{"formula": "monoclinic Pd2Ag3Au6", "sg": "C2/m, #12", "xc": "r²SCAN", "bare conduction-electron plasma energy E_p [eV]": 7.14, "minimum unscreened ħω_p over polarizations [eV]": 6.59, "−Re(ε)/Im(ε) at a wavelength of 633 nm": 0.80, "solar absorptivity of the opaque material [%]": 29, "visible light transmission (VLT) through a 10 nm film [%]": 37, "hyperbolic bandwidth [eV]": 0.00}